Computed values

When Sc3Ag3VSe8 in R-3m is calculated with HSE06, the calculated bandgap is 0.00 eV. When CrGaBr2F in P4/mmm, tetragonal (ferromagnetic order) is calculated with HSE06, the magnetization M is 0.80 Bohr magnetons per atom.